Computed values

crystal; theory; result
film of I4₁/amd YSi₂(103) on P3̄m1 HfS₂(0001); r2SCAN+rVV10; "d_min (film–substrate) 2.67 Å; interfacial dipole shift -0.898 eV"
Fm-3m NbN(100) on P63mc BeO(10-10); r2SCAN+rVV10; "d_min (film–substrate) 1.83 Å; interfacial dipole shift -0.362 eV"
film of Im3̄m Cr(111) on P2₁/m V₂O₅(001); r2SCAN+rVV10; "d_min (film–substrate) 1.88 Å; interfacial dipole shift -3.50 eV"
film of Fm3̄m Pd(111) on Fd3̄m C(111), lattice match 2; r2SCAN+rVV10; d_min (film–substrate) 2.04 Å